Calculated properties

compound  space group  case  method  result
MoCoSi  F-43m  -2% biaxial strain in the (001) plane  GGA-PBEsol  volumetric mass density 7.492 g/cm³; mean NN distance 2.362 Å; shortest Co nearest-neighbour distance 2.362 Å; d_max from Co to its first coordination shell 2.362 Å; perpendicular strain ε⊥ along the (001) normal 2.065 %
SrCaSn2O6  P4/mmm  -  GGA-PBE  volumetric mass density 5.600 g/cm³; mean NN distance 2.212 Å; lattice parameter a 5.784 Å; c-axis lattice parameter 4.088 Å; average nearest-neighbor distance at the 6-coordinate Sn site 2.045 Å
Cd2Pb2S3Se  P3m1  -  GGA-PBEsol  volumetric mass density 5.704 g/cm³; mean NN distance 2.647 Å; lattice parameter a 4.198 Å; c-axis lattice parameter 15.54 Å; average nearest-neighbor distance at the 4-coordinate Pb site 2.868 Å
MgPbBi2  P4/mmm  -  GGA-PBEsol  volumetric mass density 9.560 g/cm³; mean NN distance 3.266 Å; lattice parameter a 4.024 Å; c-axis lattice parameter 6.968 Å; average nearest-neighbor distance at the 14-coordinate Mg site 3.512 Å
PtAgCu2  R-3m  -  GGA-PBEsol  volumetric mass density 12.99 g/cm³; mean NN distance 2.647 Å; lattice parameter a 2.717 Å; c-axis lattice parameter 25.79 Å; average nearest-neighbor distance at the 12-coordinate Pt site 2.676 Å
potassium hexabromoselenate(IV)  Fm-3m  -1% uniaxial strain along [110]  LDA  volumetric mass density 4.130 g/cm³; mean NN distance 2.764 Å; shortest Se nearest-neighbour distance 2.543 Å; d_max from Se to its first coordination shell 2.547 Å; average transverse strain 0.292 %
AlCoIrNi  Pmmm  -  GGA-PBEsol  volumetric mass density 11.66 g/cm³; mean NN distance 2.559 Å; lattice parameter a 3.585 Å; b lattice parameter 3.652 Å; c-axis lattice parameter 3.663 Å; average nearest-neighbor distance at the 12-coordinate Ir site 2.569 Å
Ti3Ta2Al11  P4mm  +3.6% uniaxial strain along [100]  GGA-PBEsol  volumetric mass density 5.244 g/cm³; mean NN distance 2.770 Å; shortest Al nearest-neighbour distance 2.745 Å; d_max from Al to its first coordination shell 2.946 Å; average transverse strain -0.956 %
Ga2LaO6Y  P4/mmm  -  GGA-PBEsol  volumetric mass density 6.864 g/cm³; mean NN distance 2.063 Å; lattice parameter a 3.828 Å; c-axis lattice parameter 7.649 Å; average nearest-neighbor distance at the 6-coordinate Ga site 1.913 Å
HfNb3O8  P-42m  -  r²SCAN  volumetric mass density 7.475 g/cm³; mean NN distance 2.004 Å; lattice parameter a 5.031 Å; c-axis lattice parameter 5.137 Å; average nearest-neighbor distance at the 4-coordinate Nb site 2.012 Å
S4SnW  P-3m1  -  PBE+D3(BJ)  volumetric mass density 6.088 g/cm³; mean NN distance 2.501 Å; lattice parameter a 3.362 Å; c-axis lattice parameter 24.01 Å; average nearest-neighbor distance at the 6-coordinate Sn site 2.545 Å
GeTa  P63/mmc  at 4 GPa, started as NiAs type  GGA-PBEsol  volumetric mass density 13.09 g/cm³; mean NN distance 2.681 Å; minimum nearest-neighbour distance for Ta 2.681 Å